Simulation summary

| compound | space group | case | theory | calculated lowest direct band-gap energy E_dir [eV] |
|---|---|---|---|---|
| FrAuSe(100) | Cmcm | 10.9 Å slab | DFT-HSE06 | 2.275 |
| Tl2HfSe3 | P21/m | two-dimensional crystal, 2-layer stack | DFT-r2SCAN | 0.937 |
| MgS(10-10) | P63mc | 6.9 Å slab | HSE06@PBE | 3.930 |
| Si4C3Ge(110) | Pmc21 | 8.6 Å slab | DFT-HSE06 | 1.784 |